Computed values

Compound  Symmetry  Case  Theory  Result
titanium tantalum aluminum carbide (TiTa<sub>2</sub>AlC<sub>2</sub>)  P6<sub>3</sub>/mmc, no. 194  -  r²SCAN  lattice parameter a 3.083 angstrom; c 18.82 angstrom
intermetallic MgYPt<sub>2</sub>  Fm-3m, no. 225  -  r²SCAN  lattice parameter a 6.689 angstrom
Cu2CoTi3S8  R-3m  As substituting for S (next to 1 Cu and 3 Ti), 1 in 16  r²SCAN  lattice parameter a 6.969 angstrom; c 17.33 angstrom; average distance from the impurity site to the 4 nearest atoms 2.456 angstrom; lattice volume change on a per-atom basis 0.642 %
intermetallic VCo<sub>3</sub>  R-3m, no. 166  -  r²SCAN  lattice parameter a 4.931 angstrom; c 17.95 angstrom; mass density 9.004 g/cm3; mean nearest-neighbour distance 2.421 angstrom; separation of the closest pair of atoms 2.405 angstrom
HfTa2AlC2  P63/mmc  Ti substituting for Hf, 25% Ti  r²SCAN  lattice parameter a 3.132 angstrom; c 19.09 angstrom; average distance from the impurity site to the 6 nearest atoms 2.210 angstrom; lattice volume change on a per-atom basis -1.397 %
Hg<sub>2</sub>Cd<sub>3</sub>Se<sub>4</sub>Te  P1, no. 1  substitutional aluminum impurity at the mercury site (Al<sub>Hg</sub>) (next to 2 Se and 2 Te), 1 in every 6 substituted  r²SCAN  lattice parameter a 4.416 angstrom; cell length b 6.216 angstrom; c 11.64 angstrom; average distance from the impurity site to the 4 nearest atoms 2.532 angstrom; lattice volume change on a per-atom basis -0.275 %
intermetallic Mg<sub>5</sub>RhCu<sub>4</sub>  P4/mmm, no. 123  -  r²SCAN  lattice parameter a 3.129 angstrom; c 15.41 angstrom
HfZrGa2  C2  -  r²SCAN  lattice parameter a 5.446 angstrom; cell length b 5.446 angstrom; c 10.51 angstrom
barium niobium oxide (BaNb<sub>2</sub>O<sub>6</sub>)  Pbam, no. 55  substitutional iridium impurity at the niobium site (Ir<sub>Nb</sub>), 1 in every 8 substituted  HSE  lattice parameter a 6.082 angstrom; cell length b 10.49 angstrom; c 3.877 angstrom; average distance from the impurity site to the 6 nearest atoms 1.956 angstrom; lattice volume change on a per-atom basis -0.553 %
AlNb<sub>2</sub>C MAX phase  -  substitutional arsenic impurity at the niobium site (As<sub>Nb</sub>), 1 in every 16 substituted  r²SCAN  lattice parameter a 3.109 angstrom; c 14.10 angstrom; average distance from the impurity site to the 3 nearest atoms 2.474 angstrom; lattice volume change on a per-atom basis 1.358 %
YScGa  P4/nmm  Sm substituting for Y, 1 in 8  GGA-PBEsol  lattice parameter a 4.286 angstrom; c 7.641 angstrom; average distance from the impurity site to the 13 nearest atoms 3.437 angstrom; lattice volume change on a per-atom basis 0.731 %
perovskite HfSrS<sub>3</sub>  -  substitutional lead impurity at the strontium site (Pb<sub>Sr</sub>), 1 in every 8 substituted  r²SCAN  lattice parameter a 7.084 angstrom; cell length b 9.743 angstrom; c 6.742 angstrom; average distance from the impurity site to the 8 nearest atoms 3.129 angstrom; lattice volume change on a per-atom basis -0.107 %
nickel niobium phosphide (NiNbP<sub>2</sub>)  P6<sub>3</sub>/mmc, no. 194  -  r²SCAN  lattice parameter a 3.374 angstrom; c 11.38 angstrom
Sc3Pd2Ni  P4/mmm  Au substituting for Pd, 1 in 8  r²SCAN  lattice parameter a 3.245 angstrom; c 9.825 angstrom; average distance from the impurity site to the 8 nearest atoms 2.868 angstrom; lattice volume change on a per-atom basis 0.876 %
sodium platinum iodide (Na<sub>2</sub>PtI<sub>6</sub>)  R-3, no. 148  -  rev-vdW-DF2  lattice parameter a 7.617 angstrom; c 18.85 angstrom; mass density 5.273 g/cm3; mean nearest-neighbour distance 2.819 angstrom; average interlayer spacing 6.282 angstrom
rutile GeO<sub>2</sub>  -  substitutional tellurium impurity at the germanium site (Te<sub>Ge</sub>), x_Te = 6.25%  HSE  lattice parameter a 4.448 angstrom; c 2.902 angstrom; average distance from the impurity site to the 6 nearest atoms 2.087 angstrom; lattice volume change on a per-atom basis 3.228 %